Computed values

formula, symmetry, system, theory, calculated energy gap [eV]
monoclinic Br5 Pb4 Sb1, C2/m, at the lattice parameters of Ba4SbBr5, HSE06, 0.93
orthorhombic Cr1 Cu3, Pmmn, -2% equibiaxial strain in (001), PBEsol+DMFT, 0.00
triclinic As4 Ca1 Cd1 Ge2, P1, -, LDA, 0.29
orthorhombic carbon ditelluride (CTe2), Pbcn, +1.2% equibiaxial strain in (001), r²SCAN, 1.29